DFT results

Cd7ZnTe8 [F-43m] was studied in r2SCAN, where its band gap's slope at 300 K (by thermal expansion) equals -0.05 meV/K, its band gap's zero point shift (by thermal expansion) equals -10 meV and its band gap's shift at 300 K (by thermal expansion) equals -19 meV.
Hg3BeTe4 [I-42m] was studied in r2SCAN, where its band gap's slope at 300 K (by thermal expansion) equals 0.00 meV/K, its band gap's zero point shift (by thermal expansion) equals -12 meV and its band gap's shift at 300 K (by thermal expansion) equals -5 meV.
Within r2SCAN, ilmenite-type MgGeO3 is found to have a band gap's slope at 300 K (by thermal expansion) of -0.24 meV/K, a band gap's zero point shift (by thermal expansion) of -100 meV and a band gap's shift at 300 K (by thermal expansion) of -135 meV.
ScAlCO [P6_3mc] was studied in r2SCAN, where its band gap's slope at 300 K (by vibrations at a fixed lattice) equals -0.17 meV/K, its band gap's zero point shift (by vibrations at a fixed lattice) equals -202 meV and its band gap's shift at 300 K (by vibrations at a fixed lattice) equals -222 meV.